Computed values

Q: What does LDA on r²SCAN+rVV10 geometries give for Sn-for-Zn substitution at the (21-30) 180° domain wall of wurtzite-structure ZnO (IDB*-type boundary kinked every 2½ cells, advancing by displacement of its kinks, defect in the +2 charge state, 89 Å² of wall per defect) (remark: not checked against measurements; uncorrected for its images' field, which can attract the wall)?
A: The E<sub>a</sub> for the wall step through the defect, easier direction is 0.149 eV, the migration barrier for the domain-wall step through the defect, harder direction is 0.152 eV, the largest overall uphill energy for the domain wall to get past the defect, easier of the two directions is 0.834 eV and the overall barrier to wall passage through the defect, higher-barrier direction is 0.837 eV.

Task: estimate the r²SCAN on r²SCAN+rVV10 geometries result for Mn substituting for Ti with an associated O vacancy at the (100) 180° domain wall in the tetragonal phase of BaTiO<sub>3</sub> (lattice parameters a and b constrained to those of SrTiO<sub>3</sub>, defect pair with q = 0 at (0.5, 0.5, 0.5) and (0.5, 0.5, 0) in nonpolar parent coordinates, areal pair density 1/(65 Å²), migrating wall held planar) (remark: not checked against measurements; one structure has almost no gap; the defect partly reverses its neighbours).
Answer: E<sub>a</sub> for the wall step through the defect, easier direction 0.127 eV, migration barrier for the domain-wall step through the defect, harder direction 0.146 eV, largest overall uphill energy for the domain wall to get past the defect, easier of the two directions 0.390 eV and overall barrier to wall passage through the defect, higher-barrier direction 0.391 eV

Task: estimate the r²SCAN on r²SCAN+rVV10 geometries result for Nb on the Hf sublattice at the 180° domain boundary on (100) in polar orthorhombic HfO<sub>2</sub> (Pca2_1, No. 29) (reversed tetragonal distortion with in-register polar layers, q = +1, site (0, 0, 0) of the nonpolar parent cell, 51 Å² of wall per defect, wall motion via oxygen crossing the cation plane) (remark: not checked against measurements; uncorrected for its images' field, which can attract the wall).
Answer: E<sub>a</sub> for the wall step through the defect, easier direction 0.128 eV, migration barrier for the domain-wall step through the defect, harder direction 0.187 eV, largest overall uphill energy for the domain wall to get past the defect, easier of the two directions 0.186 eV and overall barrier to wall passage through the defect, higher-barrier direction 0.188 eV

Q: What does LDA on r²SCAN+rVV10 geometries give for Sc in place of Zr at the 180° domain wall on (010) in polar orthorhombic (Pca21) ZrO2 (with the tetragonal pattern reversed and the polar layers in register, which is locally Pbca, charge -1, defect at (0, 0, 0) of the non-polar parent's cell, one defect per 54 Å² of wall, wall moving with oxygen crossing the cation plane) (remark: not checked against measurements; uncorrected for its images' field, which can attract the wall)?
A: The E<sub>a</sub> for the wall step through the defect, easier direction is 0.722 eV, the migration barrier for the domain-wall step through the defect, harder direction is 0.723 eV, the largest overall uphill energy for the domain wall to get past the defect, easier of the two directions is 0.722 eV and the overall barrier to wall passage through the defect, higher-barrier direction is 0.723 eV.

Task: estimate the r²SCAN on r²SCAN+rVV10 geometries result for V_O at the 180° (100) domain wall in orthorhombic Pca2_1 HfO<sub>2</sub> (tetragonal mode preserved across the wall, polar layers in registry, charge state +1, defect at (0.25, 0.75, 0.25) in the nonpolar parent cell, 3-fold coordinated O site, one defect per 51 Å² of wall, wall motion with O remaining inside its cation tetrahedron) (remark: not checked against measurements; the wall slides freely from some places; the fixed cell favours places midway through a step; depends on the cell's width; uncorrected for its images' field, which can attract the wall).
Answer: E<sub>a</sub> for the wall step through the defect, easier direction 0.099 eV, migration barrier for the domain-wall step through the defect, harder direction 0.100 eV, largest overall uphill energy for the domain wall to get past the defect, easier of the two directions 0.532 eV and overall barrier to wall passage through the defect, higher-barrier direction 0.537 eV

Q: What does r²SCAN on r²SCAN+rVV10 geometries give for Cr in place of Ga at the 180° domain wall on (21-30) in wurtzite GaN (an IDB* with a kink every 2½ cells, whose step moves those kinks, charge 0, one defect per 87 Å² of wall) (remark: not checked against measurements)?
A: The E<sub>a</sub> for the wall step through the defect, easier direction is 0.953 eV, the migration barrier for the domain-wall step through the defect, harder direction is 0.967 eV, the largest overall uphill energy for the domain wall to get past the defect, easier of the two directions is 1.415 eV, the overall barrier to wall passage through the defect, higher-barrier direction is 1.417 eV and the clean-wall barrier for an equal wall area is 1.135 eV.

Task: estimate the r²SCAN on r²SCAN+rVV10 geometries result for V_O at the 180° (010) domain wall in orthorhombic Pca2_1 Hf<sub>0.5</sub>Zr<sub>0.5</sub>O<sub>2</sub> (with the tetragonal pattern kept and the polar layers in register, cations ordered in planes that alternate along c, at -2% biaxial strain across the polar axis, charge 0, defect at (0.25, 0.75, 0.25) of the non-polar parent's cell, 3-fold O site, one defect per 53 Å² of wall, wall moving with oxygen staying in its cation tetrahedron) (remark: not checked against measurements).
Answer: E<sub>a</sub> for the wall step through the defect, easier direction 0.073 eV, migration barrier for the domain-wall step through the defect, harder direction 0.167 eV, largest overall uphill energy for the domain wall to get past the defect, easier of the two directions 0.225 eV, overall barrier to wall passage through the defect, higher-barrier direction 0.261 eV and clean-wall barrier for an equal wall area 0.076 eV

Task: estimate the r²SCAN on r²SCAN+rVV10 geometries result for La in place of Al at the 180° domain wall on (10-10) in wurtzite AlN (the zigzag inversion boundary IDB*, charge 0, one defect per 185 Å² of wall, wall moving held flat) (remark: not checked against measurements; the path didn't fully converge).
Answer: E<sub>a</sub> for the wall step through the defect, easier direction 6.005 eV, migration barrier for the domain-wall step through the defect, harder direction 6.110 eV, largest overall uphill energy for the domain wall to get past the defect, easier of the two directions 6.162 eV and overall barrier to wall passage through the defect, higher-barrier direction 6.234 eV